DFT results

| Formula | Case | Functional | Remark | Forward activation barrier starting from the adsorbed reactant [eV] | ETS relative to the separated reactants [eV] | Barrier for the reverse step, starting from the adsorbed products [eV] | max_(i<j) (Ej − Ei) along the reaction path, including desorption [eV] |
|---|---|---|---|---|---|---|---|
| amorphous SiO₂ film surface carrying 4.1 fluorine atoms per nm² | ligand transfer F* + HBr → Br* + HF, which hands Br to a top Si atom (originally bonded to 3 O and 1 F), surface area of 1.45 nm² per cell | HSE06-D3(BJ)//r²SCAN+rVV10 | r2SCAN+rVV10 missed its lab check on barriers; one patch of a glass that a learned potential made; the surface is metastable, as it has a lower form | 1.94 | 1.57 | 1.20 | 1.94 |